DFT results

compound; space group; functional; calculated bandgap energy [eV]
Zr2AlGe; #38; r²SCAN; 0.0